Calculated properties

Crystal & Space group & Theory & Result \\
\hline
intermetallic Hf$_{2}$Pd$_{4}$Au$_{3}$ & C2/m & r2SCAN & avg. Bader vol. (Hf) 12.5 Å3; avg. Bader vol. (Pd) 16.8 Å3; avg. Bader vol. (Au) 19.0 Å3 \\
TiSbS4 & C2/m & r2SCAN+rVV10 & ε$_{2}$ at 3 eV excluding the intraband (Drude) term 4.4; ε$_{2}$ at 5 eV excluding the intraband (Drude) term 13 \\
Sc$_{3}$Fe$_{2}$Si$_{4}$ (scandium iron silicide) & C2/m & r2SCAN & closest Fe–Si contact distance 2.26 Å; closest Sc–Si contact distance 2.76 Å \\
Rb$_{2}$Tb$_{2}$ZrS$_{6}$ (rubidium terbium zirconium sulfide) & C2/m & r2SCAN+rVV10 shifted to the HSE06 gap & refractive index at 589 nm normal to the ab plane 2.22; refractive index along the a axis at 589 nm 2.44; n (E ∥ b, λ = 589 nm) 2.45 \\
intermetallic Sc$_{3}$Rh$_{4}$Cu & R$\bar{3}$m & r2SCAN & PDOS(E$_{F}$) of scandium 3d orbitals per eV per atom of Sc 0.22; PDOS(E$_{F}$) of rhodium 4d orbitals per eV per atom of Rh 0.37; PDOS(E$_{F}$) of copper 3d orbitals per eV per atom of Cu 0.18 \\
intermetallic CaPt$_{2}$Sn & P6$_{3}$/mmc & r2SCAN & DOS at E$_{F}$ 0.53 per eV per atom \\
Ba$_{8}$PtN$_{2}$ (barium platinum nitride) & C2/m & r2SCAN+rVV10 & net magnetization 0.007 T; spin polarization at the Fermi level -6 % \\
intermetallic NbNiAl & Amm2 & r2SCAN & distance between nearest nickel atoms 2.38 Å; closest Ni–Al contact distance 2.40 Å; closest Nb–Ni contact distance 2.79 Å \\
triclinic PtAg5Cl12 & P-1 & r2SCAN+rVV10 & net magnetization 0.085 T \\
CsNaNbCl$_{6}$ (cesium sodium niobium chloride) & P$\bar{3}$1c & r2SCAN+rVV10 & ΔE$_{hull}$ 72 meV per atom; E$_{coh}$ 3.72 eV per atom; mass per unit volume 2.55 g cm⁻³ \\
La2Ag2Si3 & Cmcm & r2SCAN & DOS at E$_{F}$ 0.22 per eV per atom \\
BaScTe$_{2}$ (barium scandium telluride) & R$\bar{3}$m & r2SCAN+rVV10 & closest Sc–Te contact distance 2.99 Å; closest Ba–Te contact distance 3.41 Å \\